Simulation summary

* α-Al2O3 (R-3c), Ag on Al's site, charge -1, spin 1/2, about C1 symmetry, nucleus: O with 3 Al at 1.83 to 1.97 Å and 1 Ag at 2.17 Å, 2.17 Å from the atom with the most spin: PBEsol on HSE06 geometries isotropic ¹⁷O hyperfine coupling a -52.1 MHz, axial ¹⁷O hyperfine coupling b (A∥ = a + 2b) -24.3 MHz, quadrupole coupling eQVzz/h of ¹⁷O 2.25 MHz, net spin on the atom (in its Voronoi cell) 0.148 electrons
* HfO2 (hafnium(IV) oxide) (Pca21), complex formed by F substituting for O and Ti substituting for Hf, charge +2, spin 1/2, on the O site with 3 Hf at a mean 2.10 Å, about C1 symmetry, nucleus: O with 1 Ti at 1.88 Å and 2 Hf at 2.26 to 2.51 Å, 2.23 Å from the atom with the most spin: r²SCAN on HSE06 geometries (remark: the electron may be partly the host's own; in a test radical the isotropic part was over 25% off the all-electron value) isotropic ¹⁷O hyperfine coupling a -66.2 MHz, axial ¹⁷O hyperfine coupling b (A∥ = a + 2b) -60.7 MHz